Computed values

crystal  symmetry  case  functional  gap of the paramagnet by DMFT [eV]  paramagnet's largest lasting local moment along one axis by DMFT [μB]  largest instantaneous local moment along one axis by DMFT [μB]
Sr₂CoSbO₆  P-1  double counting: following, kelvin: 600  PBEsol+DMFT at 600 K, paramagnetic  3.0  3.7  3.73
LiMgCrF₆  P4₂nm  double counting: following, kelvin: 600  PBEsol+DMFT at 600 K, paramagnetic  4.3  2.9  3.02
MnSiO₃  R-3  double counting: following, kelvin: 600  PBEsol+DMFT at 600 K, paramagnetic  5.5  4.8  4.86
Rb₂FeI₄  P-1  double counting: following, kelvin: 600  PBEsol+DMFT at 600 K, paramagnetic  2.5  3.9  3.88
Li₂TcBr₆  P-31m  double counting: following, kelvin: 600  PBEsol+DMFT at 600 K, paramagnetic  1.2  2.8  3.01
PbMn₂O₃  C2/c  double counting: following, kelvin: 600  PBEsol+DMFT at 600 K, paramagnetic  3.0  4.8  4.83
GaCrO₃  R-3  double counting: following, kelvin: 600  PBEsol+DMFT at 600 K, paramagnetic  2.9  2.9  3.07
VCl₄  P2/c  double counting: following, kelvin: 600  PBEsol+DMFT at 600 K, paramagnetic  0.0  1.1  1.72